First-principles data

According to DFT (r2SCAN), the Ta2VC3(001) surface (Immm, No. 71) (18.5 Å slab) has a mean density of states in a window of roughly ±0.2 eV centred on EF of 0.491 states/eV per atom.

According to PW91, CoNiGeSi (Pmn21, No. 31) has a mean density of states in a window of roughly ±0.2 eV centred on EF of 0.388 states/eV per atom.

According to DFT (PBE), the (11-20) surface of PbSiGe2 (R3m) (10.6 Å film) has a mean density of states in a window of roughly ±0.2 eV centred on EF of 0.335 states/eV per atom.

According to DFT (r2SCAN), the KIn2Ga2(100) surface (I4/mmm, No. 139) (4.6 Å slab) (remark: doubtful) has a mean density of states in a window of roughly ±0.2 eV centred on EF of 0.462 states/eV per atom.